Computed values

r²SCAN run on Zr4SbAs2P (P-6m2) finished: elastic constant C11 = 181 GPa, elastic constant C12 = 81.9 GPa, elastic constant C13 = 93.7 GPa, elastic constant C33 = 208 GPa, elastic constant C44 = 111 GPa
r²SCAN+rVV10 run on CsCeS2F (P21/m) finished: elastic constant C44 = 16.4 GPa, elastic constant C55 = 4.0 GPa, elastic constant C66 = 13.7 GPa, elastic constant C15 = 3.6 GPa, elastic constant C25 = 1.1 GPa, elastic constant C35 = -0.5 GPa
r²SCAN+rVV10 run on AgMnP2S6 (C2) (remark: elastically unstable) finished: elastic constant C46 = -19.4 GPa
r²SCAN+rVV10 run on C10H9Mo2N3O8 (P-1) finished: elastic constant C11 = 81.5 GPa, elastic constant C12 = 11.3 GPa, elastic constant C13 = 15.8 GPa, elastic constant C22 = 21.3 GPa, elastic constant C23 = 18.6 GPa, elastic constant C33 = 47.4 GPa
r²SCAN+rVV10 run on K3Pb2NpTe6 (C2/m) finished: elastic constant C11 = 49.2 GPa, elastic constant C12 = 19.4 GPa, elastic constant C13 = 19.5 GPa, elastic constant C22 = 49.3 GPa, elastic constant C23 = 19.6 GPa, elastic constant C33 = 39.5 GPa
r²SCAN run on Zr2Pd2AlSb (I-42d) finished: elastic constant C11 = 196 GPa, elastic constant C12 = 96.2 GPa, elastic constant C13 = 94.5 GPa, elastic constant C33 = 192 GPa, elastic constant C44 = 68.0 GPa, elastic constant C66 = 67.4 GPa
r²SCAN+rVV10 run on C14H18CuMo4N10O13 (P-1) finished: elastic constant C11 = 67.7 GPa, elastic constant C12 = 33.6 GPa, elastic constant C13 = 14.5 GPa, elastic constant C22 = 60.0 GPa, elastic constant C23 = 12.4 GPa, elastic constant C33 = 58.4 GPa
r²SCAN run on Hf4Zn2CN (P-3m1) finished: elastic constant C11 = 299 GPa, elastic constant C12 = 85.9 GPa, elastic constant C13 = 71.3 GPa, elastic constant C33 = 238 GPa, elastic constant C44 = 63.3 GPa, elastic constant C14 = -2.4 GPa
r²SCAN run on Au6InSn (I4/mmm) finished: elastic constant C11 = 129 GPa, elastic constant C12 = 83.5 GPa, elastic constant C13 = 103 GPa, elastic constant C33 = 223 GPa, elastic constant C44 = 18.7 GPa, elastic constant C66 = 9.1 GPa
r²SCAN run on Sc3MgPd4 (I4/mmm) finished: elastic constant C11 = 175 GPa, elastic constant C12 = 73.7 GPa, elastic constant C13 = 95.6 GPa, elastic constant C33 = 154 GPa, elastic constant C44 = 45.5 GPa, elastic constant C66 = 31.2 GPa
r²SCAN+rVV10 run on C28H34CuN4O6 (P-1) finished: elastic constant C24 = 1.4 GPa, elastic constant C25 = 2.4 GPa, elastic constant C26 = 5.5 GPa, elastic constant C34 = -3.4 GPa, elastic constant C35 = 4.3 GPa, elastic constant C36 = 0.8 GPa
r²SCAN+rVV10 run on C7H7ClO4 (P-1) finished: elastic constant C24 = 0.8 GPa, elastic constant C25 = 1.9 GPa, elastic constant C26 = 7.1 GPa, elastic constant C34 = 0.4 GPa, elastic constant C35 = 7.0 GPa, elastic constant C36 = 3.2 GPa
r²SCAN run on LiAlSi2O6·H2O (P1) finished: elastic constant C45 = 3.1 GPa, elastic constant C46 = -0.7 GPa, elastic constant C56 = -2.1 GPa
r²SCAN+rVV10 run on La6P3TeSe2 (C2/m) finished: elastic constant C44 = 74.4 GPa, elastic constant C55 = 34.8 GPa, elastic constant C66 = 29.2 GPa, elastic constant C15 = 21.5 GPa, elastic constant C25 = -11.8 GPa, elastic constant C35 = -9.3 GPa
r²SCAN run on barium monogermanide (Cmcm) finished: elastic constant C11 = 69.7 GPa, elastic constant C12 = 25.3 GPa, elastic constant C13 = 17.9 GPa, elastic constant C22 = 51.0 GPa, elastic constant C23 = 14.2 GPa, elastic constant C33 = 60.4 GPa
r²SCAN run on Zn2AlCr3Se8 (R-3m) finished: elastic constant C11 = 135 GPa, elastic constant C12 = 52.3 GPa, elastic constant C13 = 44.9 GPa, elastic constant C33 = 143 GPa, elastic constant C44 = 34.8 GPa, elastic constant C14 = 9.5 GPa
r²SCAN run on YbFe6Ga6 (Immm) finished: elastic constant C11 = 256 GPa, elastic constant C12 = 48.0 GPa, elastic constant C13 = 78.5 GPa, elastic constant C22 = 256 GPa, elastic constant C23 = 42.2 GPa, elastic constant C33 = 267 GPa
r²SCAN run on YCo4B4 (P42/nmc) finished: elastic constant C11 = 425 GPa, elastic constant C12 = 160 GPa, elastic constant C13 = 115 GPa, elastic constant C33 = 481 GPa, elastic constant C44 = 77.7 GPa, elastic constant C66 = 152 GPa
r²SCAN run on MgRuAs (Pnma) finished: elastic constant C44 = 40.2 GPa, elastic constant C55 = 65.2 GPa, elastic constant C66 = 40.7 GPa
r²SCAN run on Sc3Se4 (C2/m) finished: elastic constant C44 = 38.7 GPa, elastic constant C55 = 41.6 GPa, elastic constant C66 = 49.5 GPa, elastic constant C15 = 4.7 GPa, elastic constant C25 = -5.1 GPa, elastic constant C35 = 18.4 GPa
r²SCAN+rVV10 run on C4H10Cl3N2O2U (P-1) finished: elastic constant C11 = 28.8 GPa, elastic constant C12 = 13.6 GPa, elastic constant C13 = 5.0 GPa, elastic constant C22 = 45.6 GPa, elastic constant C23 = 13.7 GPa, elastic constant C33 = 19.3 GPa
r²SCAN run on ZrTi2Sb3 (Pmc21) finished: elastic constant C44 = 42.2 GPa, elastic constant C55 = 83.8 GPa, elastic constant C66 = 52.1 GPa
r²SCAN run on Ta5Mn4Co (P4/mmm) finished: elastic constant C11 = 462 GPa, elastic constant C12 = 136 GPa, elastic constant C13 = 144 GPa, elastic constant C33 = 441 GPa, elastic constant C44 = 99.4 GPa, elastic constant C66 = 104 GPa
r²SCAN run on LaNiZnSn2 (P4/nmm) finished: elastic constant C11 = 137 GPa, elastic constant C12 = 43.7 GPa, elastic constant C13 = 67.2 GPa, elastic constant C33 = 118 GPa, elastic constant C66 = 40.5 GPa
r²SCAN+rVV10 run on C3H2AgN3O3 (P21/c) finished: elastic constant C44 = 26.1 GPa, elastic constant C55 = 19.4 GPa, elastic constant C66 = 6.7 GPa, elastic constant C15 = 7.5 GPa, elastic constant C25 = 16.4 GPa, elastic constant C35 = 22.2 GPa
r²SCAN+U run on BaTi4O6 (Pmm2) finished: elastic constant C44 = 75.4 GPa, elastic constant C55 = 105 GPa, elastic constant C66 = 82.4 GPa
r²SCAN run on Ni6CuAl (P4/mmm) finished: elastic constant C11 = 263 GPa, elastic constant C12 = 173 GPa, elastic constant C13 = 170 GPa, elastic constant C33 = 272 GPa, elastic constant C44 = 134 GPa, elastic constant C66 = 138 GPa
r²SCAN+rVV10 run on C7H8O (P21) finished: elastic constant C46 = -4.9 GPa
r²SCAN run on Sr3Zn4In2 (C2/m) finished: elastic constant C46 = -4.8 GPa
r²SCAN run on NbAuGa2 (P4/mmm) finished: elastic constant C11 = 220 GPa, elastic constant C12 = 137 GPa, elastic constant C13 = 109 GPa, elastic constant C33 = 222 GPa, elastic constant C44 = 46.4 GPa, elastic constant C66 = 95.2 GPa
r²SCAN run on Fe4Al11 (P-1) finished: elastic constant C45 = 0.3 GPa, elastic constant C46 = -12.6 GPa, elastic constant C56 = 2.9 GPa
r²SCAN+rVV10 run on C12H8Cl3NO2S (P-1) finished: elastic constant C44 = 1.7 GPa, elastic constant C55 = 5.1 GPa, elastic constant C66 = 7.2 GPa, elastic constant C14 = -2.1 GPa, elastic constant C15 = -2.6 GPa, elastic constant C16 = 0.9 GPa